ωB97M-V/SMD//B3LYP-D4 predicts that peracetic acid (PAA) oxidation of the Si–Si bond of the Si model cluster Si(OH)3–Si(SiH3)3 in aqueous solution (3 additional explicit water molecules, 1 M etchant, stepwise oxidation) (remark: this method missed its lab check; in ωB97M-V/SMD it lies below a neighboring minimum, so is no barrier from that side) has a Gibbs energy of the second transition state relative to the separated reactants (H transfer, 25 °C) of 54.6 kJ/mol. r²SCAN-D4//ωB97X-D3(BJ) gives gaseous ReO (name: rhenium monoxide) (remark: not checked against measurements; a ground state's spin is unsure; lacks the spin-orbit correction; this method's vertical and adiabatic electronic energies are in an impossible order, so at least one is poor) an adiabatic electron affinity of 1.62 eV. r²SCAN+rVV10 predicts that initially bare InP(110), after adsorbing 2.7 Cl per nm² (1.47 nm² cell) (remark: a rebuilt layer, which a real surface needn't reach; this method missed its lab check on level shifts) has a shift of the vacuum level from the unmodified surface (against the potential deep in the slab) of 1.01 eV. r²SCAN on HSE06 geometries predicts that the Cl-F pair (Cl_O–F_i) in monoclinic ZrO2 [P2_1/c, monoclinic] (charge +1, spin 1/2, on the O site with 3 Zr at a mean 2.09 Å, about C1 symmetry, nucleus: F with 3 Zr at 2.19 to 2.50 Å, 1 O at 2.40 Å and 1 Cl at 2.49 Å, part of the defect, 3.96 Å from the atom with the most spin) (remark: this charge is never the stable one) has a net spin on the atom (in its Voronoi cell) of 0.008 electrons. r²SCAN-D4/SMD//B3LYP-D4 gives the aqueous oxidation of the Si-Si bond of SiF3-SiH2PH2 (a cluster model of phosphorus-doped silicon) by HO2⁻ (3 additional explicit water molecules, 1 M etchant, stepwise oxidation) (remark: this method missed its lab check; no saddle was found, so a constrained structure stands in for it) a Gibbs energy of the first transition state relative to the separated reactants (Si-O forms, 25 °C) of 16.8 kJ/mol. B3LYP-D4/C-PCM predicts that the third intermediate in the aqueous cleavage of the Si-O bond of SiF3-OSiH3 (a cluster model of SiO2) by acid hydrolysis with H3O⁺ (6 further explicit waters, etchant at 1 mol/L, associative path; at this point: adduct) has a Si-O distance (bond to the leaving group) of 1.874 Å. r²SCAN gives SiO2 [P3_121, trigonal] (alpha-quartz form, [2-1-10] tensile test, cell otherwise relaxed) (remark: past the first instability in r2SCAN) a volume change (at 27.5% tensile strain) of 12.7 %. HSE06 on r²SCAN geometries gives a Zn atom (neighbours O at 1.94, 2.05 and 2.09 Å; H at 1.54 Å; nearest metal Ga at 2.70 Å; 1.54 Å from the defect) at an O vacancy with one H 2.5 Å away (charge -1; as H on metal; the missing O was bonded to 2 In and 2 Zn; the metals nearest to the vacant site are In at 1.7 Å, Zn at 1.8 Å, In at 2.1 Å, Zn at 2.3 Å and Ga at 3.4 Å) in underdense amorphous InGaZnO4 of density 5.24 g/cm³ (remark: such values missed their lab check; a learned potential made the glass; it may ionize in a larger cell; metals trap two of the electrons, and in HSE06 such forms are almost never as stable as charge +1; the sign means little, as η is near 1) a quadrupole coupling C_Q of ⁶⁷Zn of -42.2 MHz and a field-gradient asymmetry η of 0.98.